Simulation summary

We ran DFT (r2SCAN) on BaSrZrO4 (space group Cm) and found that its calculated band gap is 4.0 eV. We ran DFT (r2SCAN) on Ni2Gd2O5 (space group #11) and found that its density is 7.94 g/cc, its energy relative to the most stable decomposition products is 84 meV per atom and its cohesive energy Ec is 6.01 eV per atom. We ran DFT (r2SCAN) on AlZn2Ni (space group #11) and found that its total magnetic moment per atom is 0.0 μ_B/atom. We ran DFT (r2SCAN) on Li3Ni2N2 (space group Pmm2) and found that its maximum local magnetic moment is 0.49 μ_B, its volume magnetization μ0M is 0.01 T, its absolute DOS spin polarization at EF is 1 % and its min(E_non-FM) − EFM is -6 meV per magnetic atom. When Cr4Si3 (space group Pna21) is calculated with DFT (r2SCAN), the volume per atom is 12 Å³ per atom. When Sn2CdAs (space group #164) is calculated with r2SCAN+rVV10, the ΔHf is -0.1 eV per atom. When PdDy2GeO6 (space group #14) is calculated with DFT (r2SCAN) (remark: 4f levels left out), the calculated band gap is 2.1 eV. We ran hybrid DFT (HSE06) on AlScO3 (space group #63) and found that its calculated band gap is 4.5 eV. We ran DFT (r2SCAN) on MnCoS2 (space group #160) and found that its volume per atom is 19 Å³ per atom. We ran DFT (r2SCAN) on Li4AlBO2N2 (space group Pmmn) and found that its volume per atom is 10 Å³ per atom. We ran DFT (r2SCAN) on KBaRuF6 (space group I-4) and found that its ΔHf is -2.9 eV per atom. We ran DFT (r2SCAN) on NiV2Sb2 (space group #187) and found that its ΔHf is -0.2 eV per atom. We ran DFT (r2SCAN) on Ga4YN5 (space group #160) and found that its volume per atom is 12 Å³ per atom. We ran DFT (r2SCAN) on BiFeZr (space group #216) (remark: the magnetic order is undecided) and found that its total magnetic moment per atom is 0.3 μ_B/atom. When a (310)-oriented Pd2CoCa2Si surface (space group #12) (spin-unpolarized) is calculated with DFT (PBEsol), the specific surface energy is 1.2 J/m2. We ran r2SCAN+rVV10 on Cr2Re4O16(O2)·12H2O (space group #2) and found that its ΔHf is -1.3 eV per atom. When CuAgBi (space group P63/mmc) is calculated with r2SCAN+rVV10, the density is 10.89 g/cc, the energy relative to the most stable decomposition products is 274 meV per atom, the cohesive energy Ec is 3.01 eV per atom and the density of states at the Fermi level is 0.32 per eV per atom. We ran r2SCAN+rVV10 on Ge3As2Se3 (space group #2) and found that its ΔHf is -0.2 eV per atom. When Ra4Bi2O9 (space group P-1) is calculated with DFT (r2SCAN), the O2 release energy is 1.80 eV per molecule and the mass loss as O2 in the first decomposition step is 1.1 %. When Co2Sb2Se5 (space group #26) (spin-unpolarized) is calculated with r2SCAN+rVV10, the volume per atom is 21 Å³ per atom. When the (01-12) surface of Zr6Nb3C2N7 (space group R-3m) is calculated with DFT (r2SCAN), the E_vac − EF is 3.1 eV. When hexagonal-diamond Ge (space group #194) is calculated with hybrid DFT (HSE06), the calculated direct gap Eg^dir is 0.39 eV. We ran r2SCAN+U on MoGaZn2O5 (space group #194) and found that its incompressibility is 180 GPa. When KNdAg6Sc3NbO12 (space group P312) is calculated with DFT (r2SCAN) (remark: 4f levels left out), the calculated direct gap Eg^dir is 2.15 eV. We ran r2SCAN+rVV10 on SnSc2O5 (space group #2) and found that its volume per atom is 12 Å³ per atom. When a (11-20)-oriented TaSc3Ag6LaKO12 surface (space group #149) is calculated with DFT (r2SCAN), the specific surface energy is 0.7 J/m2. When Cu3CaO4 (space group #223) is calculated with r2SCAN+U, by a search for non-collinear orders, the net moment μ_net with unconstrained spin directions is 0.00 μB per formula unit. We ran r2SCAN+rVV10 on Al2CuSbO6 (space group #2) and found that its total magnetic moment per atom is 0.0 μ_B/atom. As measured, WNiO4 (P2/c) has a formation enthalpy of -1128 kJ/mol (298 K). When WNiO4 (space group #149) is calculated with r2SCAN+U, the ΔHf is -1.9 eV per atom. When CoBiBa2O5 (space group #1) is calculated with r2SCAN+U, the volume per atom is 17 Å³ per atom. We ran DFT (r2SCAN) on GaPd (space group #221) and found that its density is 10.03 g/cc, its cohesive energy Ec is 4.03 eV per atom and its density of states at the Fermi level is 0.319 per eV per atom. We ran r2SCAN+rVV10 on Nd2Pd3Sb4 (space group Pmma) and found that its volume per atom is 23 Å³ per atom.